First-principles data

We ran r2SCAN with HSE06's shift on a-La0.54Nb0.36Y0.1O1.86 (remark: a learned potential made the glass) and found that its calculated band gap energy by the Tauc method is 4.63 eV and its index of refraction at 633 nm is 2.118.

We ran r²SCAN on Co0.7B0.15Fe0.1Zr0.05 metallic glass (remark: a learned potential made the glass) and found that its ρ is 8.209 g/cm^3, its average CN is 12.3, its average bond length d_avg is 2.479 Å and its ΔEf is 0.000450 eV/atom.